First-principles data

La3V2N6 (lanthanum vanadium nitride) in I4/mmm, no. 139, (101) slab, d_slab = 7.6 Å by r²SCAN => nearest-neighbor distance averaged over all atoms 2.019 Å, z_max − z_min of the slab's atomic positions 7.194 Å, shortest nearest-neighbor distance 1.758 Å
SrPdAs (strontium palladium arsenide) in P63/mmc, no. 194, (11-20) slab, d_slab = 6.4 Å by PBEsol => calculated band gap 0.00 eV
CuInS2 in Pnma, (100) surface, 6.4 Å film by PBEsol => CBM depth below vacuum 4.48 eV [experiment: CuInS2 (chalcopyrite, I-42d): electron affinity 4.04 eV]
Ti3InN2 (titanium indium nitride) in P63/mmc, no. 194, neutral antisite Ti on the In sublattice, 48-atom host supercell, chemical potentials taken from the elemental phases by LDA (remark: doubtful: it includes the strain energy of another functional's geometry) => ΔE_f 0.58 eV
AsRhS (100) surface in Pmn21, no. 31, d_slab = 9.1 Å by HSE06 (remark: doubtful) => electron work function 5.06 eV
MgFe6Ge4 (magnesium iron germanide) in R-3m, no. 166 by MACE-MPA-0 (machine-learned potential) => c44 28.76 GPa, ν (Hill average) 0.345, speed of sound (longitudinal, polycrystalline) 4.853 km/s, shear sound speed (polycrystalline) 2.361 km/s, Debye temperature Θ_D from the average sound velocity 333.1 K
FeGa2Ir2MgTi2 in P-4m2, no. 115, neutral antisite Ti on the Ir sublattice (8-fold site), 32 atoms per supercell by PBEsol+DMFT => largest persistent d-electron local moment in the paramagnet 0.802 μB, maximum short-time (τ = 0) d-shell moment 1.901 μB
Mo-Pd compound MoPd7 in Fmmm, no. 69 by r²SCAN => near-Fermi-level density of states (DOS, window half-width ≈ 0.4 eV) 0.920 states/eV per atom
ClN5S5 in C2/c, no. 15, I dopant on a Cl site, 1/4 substitution by PBEsol+D3 (remark: doubtful: it includes the strain energy of another functional's geometry) => ΔE_sub 0.56 eV
Ti-In-Hg compound Ti4In9Hg in Pm, no. 6, two dopants in close proximity by PBEsol (remark: doubtful: the reference from which the result counts may be unsound) => pair interaction energy (negative = attractive) 0.046 eV
Pd-Au-Al compound Pd2Au2Al in I4/mmm, no. 139 by optB88-vdW => near-Fermi-level density of states (DOS, window half-width ≈ 0.2 eV) 0.294 states/eV per atom
CsCl-type RuSi in Pm-3m, V substituting for Ru, 1 in 16 by r²SCAN (remark: doubtful) => ΔE_sub 1.25 eV
ordered GaP0.25As0.25Sb0.5 in I-4, no. 82, Te dopant on a P site, 1/4 substitution by r2SCAN+D4 => calculated widest band gap in the vicinity of the Fermi level 0.780 eV, calculated E_gap (HOMO-LUMO) 0.000 eV
RbBe4As3 (rubidium beryllium arsenide) in P4/mmm, no. 123, neutral vacant As site (4-fold site), 32 atoms per supercell by HSE06 => calculated widest band gap in the vicinity of the Fermi level 1.153 eV, calculated E_gap (HOMO-LUMO) 0.000 eV, total magnetic moment per cell 0.999 μB, maximum atom-resolved spin moment 0.067 μB
La3Rh2 in R-3 by r²SCAN => unit-cell edge length a 8.975 Å, lattice constant c 17.06 Å
AgS2 in Cc, neutral Ag vacancy (site 2 of 2), 36-atom cell, S-rich by LDA (remark: doubtful: it includes the strain energy of another functional's geometry) => ΔE_f 0.91 eV
YPd6Sb4 (yttrium palladium antimonide) in P-6m2, no. 187, P dopant on a Sb site (6-fold site), 1/12 substitution by GAM => ΔE_sub 0.38 eV
CsPo in P63/mmc, (11-20) surface, 6.2 Å film by TASK (remark: doubtful) => electron work function 1.43 eV
Ru-Cu-Al compound RuCuAl2 in Fm-3m, no. 225 by MACE-MPA-0 (machine-learned potential) => G_H 60.50 GPa, E_Hill 163.8 GPa, c11 224.5 GPa, c12 167.7 GPa, c44 99.79 GPa, ν (Hill average) 0.354
stishovite (silica) in P42/mnm, no. 136, vanadium dopant on a Si site, 1/16 substitution by PBEsol => calculated E_gap (HOMO-LUMO) 0.644 eV
GeSi7Ti3V in P2, no. 3, neutral vacant Ti site (next to 2 Ge, 8 Si and 4 Ti), 36 atoms per supercell by r2SCAN+SOC => near-Fermi-level density of states (DOS, window half-width ≈ 0.4 eV) 0.392 states/eV per atom
MgVI4 (magnesium vanadium iodide) in P2/m, no. 10 by HSE06+D3 => volume per atom 34.2 Å³ per atom
MoReS2Te2 in P3m1, no. 156, Bi dopant on a Re site (site 1 of 2), 1/6 substitution by r²SCAN => near-Fermi-level density of states (DOS, window half-width ≈ 0.4 eV) 0.393 states/eV per atom
wurtz-stannite AgCd2GaS4, Bi dopant on a S site (site 3 of 3), 1/16 substitution by r²SCAN => total magnetic moment per cell 1 μB
ordered ZrW0.5Mo1.5 in R-3m, no. 166 by r²SCAN => volume per atom 18.4 Å³ per atom
La4MnOSe6 in P63mc, no. 186 by MN15 => calculated widest band gap in the vicinity of the Fermi level 4.030 eV, calculated E_gap (HOMO-LUMO) 4.030 eV, maximum atom-resolved spin moment 4.468 μB
ordered Sn0.5Ge0.5SSe in C2/m, no. 12 by rev-vdW-DF2 => volume per atom 23.4 Å³ per atom
Ba-Ag-Cu compound Ba2AgCu in R3m, no. 160, (11-20) slab, d_slab = 6.9 Å by SG4 => electron work function 2.52 eV
RhNbSe2Te2 in Pm, sheet, 1 layer by PET-OMat-S (machine-learned potential) (remark: doubtful: it includes the strain energy of another functional's geometry) => formation energy -0.53 eV/atom
Sr2MgIn7 in P-4m2, neutral Sr interstitial, 40-atom cell, from the pure elements by MS-PBEl (remark: doubtful: it includes the strain energy of another functional's geometry) => ΔE_f 2.16 eV
KAgCl3 (potassium silver chloride) in C2/c, no. 15, neutral native Ag interstitial, 30 atoms per supercell by r²SCAN => greatest distance moved by any host atom 0.473 Å
Ta-Rh-Co compound TaRhCo4 in F-43m, no. 216, Mo dopant on a Ta site, 1/4 substitution by r2SCAN+rVV10 (remark: doubtful) => ΔE_sub 1.07 eV